Calculated properties

Calculations on an O dangling bond (backed by one Si) with Cl in place of the O near the interface of SiO2 on Si(001) (4.0 Å into the amorphous SiO2 from interface 1) with DFT-r2SCAN (remark: one site in one model; not checked against measurements) yield a passivation reaction energy (negative if exothermic) exchanging atoms with Cl2 molecules and O2 molecules (Fermi level at mid-gap of Si) of 0.26 eV.